According to MACE-MPA-0 (machine-learned potential), FeMoB in P-62m has a Hill shear modulus of 122.7 GPa, a VRH-averaged elastic modulus E of 318.3 GPa, a C11 of 397.3 GPa, a C12 of 138.5 GPa, a C13 of 234.2 GPa and a C33 of 359.4 GPa.